DFT results

According to SevenNet-l3i5 (machine-learned potential), the (100) surface of Ca-Ni-In compound CaNi2In2 (I4/mmm, #139) (4.3 Å film) has a surface energy of 0.63 J/m².
According to DFT (PBEsol), a (11-20) film of TiMoC (about 8 Å thick) has a lattice constant a of 5.038 Å, a lattice constant b of 5.228 Å, a mean distance to the nearest neighbour of 2.039 Å and a height between the outermost atoms of 6.089 Å.
Experiment gives undoped F3La (P-3c1) a band gap of 9.7 eV. According to hybrid DFT (HSE06), a Br_{F} center (next to 8 F and 4 La) in tysonite F3La (P-3c1, #165) (1 in 18) has a theoretical widest gap near the Fermi level of 7.411 eV and a theoretical gap between filled and empty levels of 7.411 eV.
According to hybrid DFT (HSE06), the (11-20) surface of Pd-Au-Sn-Bi compound PdAuSnBi (P3m1, #156) (8.6 Å film) has a density of states within about 0.2 eV of the Fermi level of 0.402 states/eV per atom.
According to DFT-LDA, Si substituting for Ge in TiCoGe (Pnma) (1 in 8) has a density of states within about 0.4 eV of the Fermi level of 0.768 states/eV per atom.
As measured, VPt3 (phase not stated) has an ordered moment of 1 μB (for V, 1.7 K, atomically ordered). At the SOGGA level, VPt3 (Pm-3m) shows a density of states within about 0.4 eV of the Fermi level of 1.035 states/eV per atom, a spin polarisation near the Fermi level of 68.03 % and a largest spin moment on one atom of 1.419 μB.
According to DFT (r2SCAN), the (010) surface of Sr2PdO3 (strontium palladium oxide) (Immm, #71) (8.0 Å film) has an ionization potential of 3.39 eV.
According to hybrid DFT (HSE06), Y2PdGe2 (yttrium palladium germanide) (P4/mbm, #127) has a theoretical band gap of 0.00 eV.
At the MACE-MPA-0+D3(BJ) (machine-learned potential) level, a Zr_{Zn} center in chalcopyrite P2SnZn (1 in 10) shows a substitution energy of -0.16 eV.
At the DFT (PBEsol) level, an Au_{Pd} center (site 2 of 4) in Y-V-Pd compound YV2Pd9 (P4/mmm, #123) (1 in 18) shows a density of states within about 0.4 eV of the Fermi level of 0.744 states/eV per atom, a spin polarisation near the Fermi level of 72.14 %, a net spin moment of the cell of 4.406 μB and a largest spin moment on one atom of 1.200 μB.
At the PET-MAD-S 1.6 (machine-learned potential) level, BeZnSn2As4 (I-42m) shows a volume of 23.8 Å³ per atom.
At the rMS-RPBEl level, Ag3InTiSe4 (silver indium titanium selenide) (P-43m, #215) shows a mean electron mass of 1.28 electron masses.
According to DFT-LDA, the (110) surface of Zr-Ir-Pd-Al compound ZrIrPdAl (F-43m, #216) (6.7 Å film) has a work function of 4.38 eV.
According to DFT (PBEsol), the (11-20) surface of BaCuBi (P-6m2) (6.9 Å film) has a work function of 3.27 eV.
According to PET-OMAD-S (machine-learned potential), an In_{Si} center (site 1 of 2) in C5Mo2Si2Ti (P3m1, #156) (1 in 8) has a substitution energy of 2.82 eV.
At the DFT (r2SCAN) level, a Hf_{Zr} center (site 2 of 2) in AsAuC2Zr4 (P-6m2, #187) (1 in 16) shows a lattice constant a of 3.419 Å, a lattice constant c of 13.20 Å, a mean distance from the doped site to its 3 nearest neighbours of 2.317 Å and a change in volume per atom of -0.214 %.